orthorhombic LaTiO3 (Pnma), Ag_{Ti}, 1 in 8; DFT-HSE06; density of electronic states g(E) within roughly 0.4 eV on either side of the Fermi level 0.221 states/eV per atom
NbW3SSe7 (Pm), neutral Se vacancy (site 2 of 7), 24-atom cell; DFT-HSE06; density of electronic states g(E) within roughly 0.4 eV on either side of the Fermi level 0.277 states/eV per atom